Simulation summary

Formula; Symmetry; Case; Functional; Result
η2-AlCu(100) surface; -; 13.9 Å film; r2SCAN; electronic density of states near the Fermi level (within about 0.2 eV) 0.236 states/eV per atom
fluorite-type PtSn2(111) surface; -; 3.7 Å film; WC; electronic density of states near the Fermi level (within about 0.2 eV) 0.772 states/eV per atom
tetragonal Fe2B; I4/mcm; (101) surface, 6.4 Å film; PBE; "electronic density of states near the Fermi level (within about 0.2 eV) 0.697 states/eV per atom; spin polarization near the Fermi level -28.15 %; highest spin moment of any atom 2.757 μB"
orthorhombic ordered Hf0.5Ti1.5N(010) surface; Amm2; 13.9 Å film; PBEsol; electronic density of states near the Fermi level (within about 0.2 eV) 0.690 states/eV per atom
orthorhombic Si4TaTi; Amm2; -; PBEsol; electronic density of states near the Fermi level (within about 0.2 eV) 0.459 states/eV per atom
PaSb2; -; slab cut parallel to the (100) plane, about 9 Å thick, with Pb for the outermost Sb; r2SCAN; "electronic density of states near the Fermi level (within about 0.2 eV) 1.022 states/eV per atom; spin polarization near the Fermi level 40.60 %; highest spin moment of any atom 1.172 μB"
NiAs-type CrSb; P63/mmc; (11-20) surface, 8.0 Å film; PBE; "electronic density of states near the Fermi level (within about 0.2 eV) 0.558 states/eV per atom; spin polarization near the Fermi level 60.02 %; highest spin moment of any atom 3.081 μB"
trigonal NNbTa(11-20) surface; P3m1; 6.2 Å film; r2SCAN+SOC; electronic density of states near the Fermi level (within about 0.2 eV) 0.638 states/eV per atom
trigonal Al3Pt2(0001) surface; P-3m1; 10.5 Å film; PBEsol; electronic density of states near the Fermi level (within about 0.2 eV) 0.187 states/eV per atom
orthorhombic ordered Hf0.5Ti0.5Si(100) surface; Pmn21; 7.4 Å film; PBE; electronic density of states near the Fermi level (within about 0.2 eV) 0.593 states/eV per atom
LiSr2Ge3; Pnnm; (010) surface, 5.9 Å film; PBE; electronic density of states near the Fermi level (within about 0.2 eV) 0.167 states/eV per atom
Co2Rh; -; slab cut parallel to the (001) plane, about 12 Å thick ({110} on the underlying cubic axes); PBE; "electronic density of states near the Fermi level (within about 0.2 eV) 1.431 states/eV per atom; spin polarization near the Fermi level -38.64 %; highest spin moment of any atom 1.822 μB"
HfTa2C3; Immm; (010) surface, 9.0 Å film; r2SCAN; electronic density of states near the Fermi level (within about 0.2 eV) 0.192 states/eV per atom
hcp Cu; P63/mmc; (0001) surface, 10.3 Å film; PBEsol; electronic density of states near the Fermi level (within about 0.2 eV) 0.357 states/eV per atom
Si5C; I-4m2; -; r2SCAN; electronic density of states near the Fermi level (within about 0.2 eV) 0.033 states/eV per atom
rhombohedral C2LiMo(11-20) surface; R-3m; 9.2 Å film; r2SCAN+rVV10; electronic density of states near the Fermi level (within about 0.2 eV) 0.379 states/eV per atom
monoclinic Ag5Li2(001) surface; C2/m; 8.6 Å film; PBEsol; electronic density of states near the Fermi level (within about 0.2 eV) 0.350 states/eV per atom
orthorhombic AgAlCu(010) surface; Imm2; 6.3 Å film; PBEsol; electronic density of states near the Fermi level (within about 0.2 eV) 0.296 states/eV per atom
Pt2Mo-type Ni2V(001) surface; Immm; 7.5 Å film; r2SCAN+rVV10; electronic density of states near the Fermi level (within about 0.2 eV) 1.353 states/eV per atom
tetragonal AgCu; P4/nmm; -; r2SCAN; "electronic density of states near the Fermi level (within about 0.2 eV) 0.270 states/eV per atom; mean Fermi velocity ⟨vF⟩ 11.30 10⁵ m/s"
tetragonal MoW2(001) surface; I4/mmm; 14.2 Å film; BLYP; electronic density of states near the Fermi level (within about 0.2 eV) 0.820 states/eV per atom
MoN2Ta; -; slab cut parallel to the (10-10) plane, about 8 Å thick; r2SCAN; electronic density of states near the Fermi level (within about 0.2 eV) 0.425 states/eV per atom
GeSiW; -; slab cut parallel to the (110) plane, about 9 Å thick, with V for the outermost Ge; PBEsol; electronic density of states near the Fermi level (within about 0.2 eV) 0.816 states/eV per atom
trigonal CuFeSe2(11-20) surface; P3m1; 3.9 Å film; PBEsol; "electronic density of states near the Fermi level (within about 0.2 eV) 1.003 states/eV per atom; spin polarization near the Fermi level 1.17 %; highest spin moment of any atom 2.780 μB"
hexagonal CSi(10-10) surface; P63/mmc; 7.4 Å film; r2SCAN+rVV10; electronic density of states near the Fermi level (within about 0.2 eV) 0.370 states/eV per atom
α-SiZr(010) surface; -; 5.7 Å film; PBEsol; electronic density of states near the Fermi level (within about 0.2 eV) 0.425 states/eV per atom
orthorhombic MoSi2Ti(100) surface; Imm2; 6.2 Å film; PBEsol; electronic density of states near the Fermi level (within about 0.2 eV) 0.642 states/eV per atom
AlNi; -; slab cut parallel to the (110) plane, about 8 Å thick, with Pt for the outermost Al; PBE; electronic density of states near the Fermi level (within about 0.2 eV) 0.841 states/eV per atom
monoclinic HfS2Se2Ti; P2/m; -; PBE+D3(BJ); "electronic density of states near the Fermi level (within about 0.2 eV) 0.150 states/eV per atom; G_VRH 28.47 GPa; Young's modulus (Voigt–Reuss–Hill average) 68.60 GPa"
orthorhombic O4TiW(100) surface; Pmn21; 4.3 Å film; r2SCAN; electronic density of states near the Fermi level (within about 0.2 eV) 0.333 states/eV per atom
Ru(0001) surface; -; 10.7 Å film; LDA+SOC; electronic density of states near the Fermi level (within about 0.2 eV) 1.208 states/eV per atom
CoO2Pd delafossite(11-20) surface; -; 4.2 Å film; PBE; electronic density of states near the Fermi level (within about 0.2 eV) 0.881 states/eV per atom